DFT results

Ba2 Ir1 O4 in No. 139, K(Ba) defect, 1-in-10 replacement; GGA-PBEsol; density of states within about 0.4 eV of the Fermi energy: 0.482 states/eV per atom
Ca2 Pd6 Sn1(0001) in No. 164, film thickness 11.9 Å; DFT-LDA (remark: doubtful: it includes the strain energy of another functional's geometry); surface energy γ: 1.24 J/m²